{"compound": "Hf2C", "space_group": "P-31m", "system": "on the lattice of Ta2C", "method": "r2SCAN meta-GGA", "density of states within about 0.2 eV of the Fermi level [states/eV per atom]": 0.813}
{"compound": "BaCuAl6", "space_group": "P4/mmm", "method": "DFT-LDA", "density of states within about 0.2 eV of the Fermi level [states/eV per atom]": 0.285}
{"compound": "Ta2W4Mo", "space_group": "R-3m", "system": "+1.6% uniaxial strain along [0001]", "method": "WC", "density of states within about 0.2 eV of the Fermi level [states/eV per atom]": 0.381}
{"compound": "V2NSb", "space_group": "P63/mmc", "system": "on the lattice of V2NAs", "method": "r2SCAN meta-GGA", "density of states within about 0.2 eV of the Fermi level [states/eV per atom]": 0.992}
{"compound": "L12 TiCo3", "system": "-1.5% biaxial strain in the (001) plane", "method": "AM05+SOC", "density of states within about 0.2 eV of the Fermi level [states/eV per atom]": 1.251, "largest spin moment on one atom [μB]": 1.093, "largest orbital moment on one atom, in size [μB]": 0.062}
{"compound": "BaCuInSn2", "space_group": "Imm2", "method": "GGA-PBEsol", "density of states within about 0.2 eV of the Fermi level [states/eV per atom]": 0.296, "shear modulus (Hill average) [GPa]": 28.01, "Young's modulus (Hill average) [GPa]": 71.74, "Drude plasma energy (mean over directions) [eV]": 4.021, "resistivity times mean free path, ρλ (mean over directions) [10⁻¹⁶ Ω m²]": 23.20, "Poisson's ratio (Hill average)": 0.281}
{"compound": "NbWAl", "space_group": "I4mm", "method": "HSE06 hybrid DFT", "density of states within about 0.2 eV of the Fermi level [states/eV per atom]": 0.268, "mean Fermi velocity [10⁵ m/s]": 5.186}
{"compound": "GaAuBi2", "space_group": "R3m", "system": "at 6 GPa", "method": "r²SCAN-L", "density of states within about 0.2 eV of the Fermi level [states/eV per atom]": 0.406, "mean Fermi velocity [10⁵ m/s]": 7.075}